When AlCu4Y5 (No. 123) is calculated with r²SCAN, the Fermi-level DOS projected onto Y 4d orbitals (per eV per Y atom) is 0.82, the Fermi-level DOS projected onto Cu 3d orbitals (per eV per Cu atom) is 0.10 and the Fermi-level DOS projected onto Al 3p orbitals (per eV per Al atom) is 0.36.
When SrY2Ga2 (P4/mbm) is calculated with r²SCAN, the occupation n_4d per Y atom is 2.0, the yttrium 4d band centre (filled states only, Fermi level at zero) is -1.39 eV, the occupation n_4s per Ga atom is 1.2, the gallium 4s band centre (filled states only, Fermi level at zero) is -6.00 eV, the occupation n_4p per Ga atom is 2.6 and the gallium 4p band centre (filled states only, Fermi level at zero) is -1.49 eV.
When Au3Pt (No. 139) is calculated with r²SCAN, the imaginary part of the dielectric constant due to interband transitions at 0.5 eV is 14, the imaginary part of the dielectric constant due to interband transitions at 0.75 eV is 17, the imaginary part of the dielectric constant due to interband transitions at 1 eV is 32, the imaginary part of the dielectric constant due to interband transitions at 1.25 eV is 23, the imaginary part of the dielectric constant due to interband transitions at 1.5 eV is 19 and the imaginary part of the dielectric constant due to interband transitions at 2 eV is 16.
We ran r²SCAN on olivine Fe2SiS4 and found that its electron effective mass along [010] is 0.60 m_0, its me* along c is 3.3 m_0 and its electron effective mass along [100] is 26 m_0.